DFT results

Si, tellurium–tin complex (TeSi–SnSi), +1 charge state, S = 1/2, near-C3v symmetry; DD-PBE0 on HSE06 geometries (remark: probably depends on the cell's size); total spin population on the Si atoms: 0.94 electrons; total spin population on the Sn atoms: 0.04 electrons; total spin population on the Te atoms: 0.02 electrons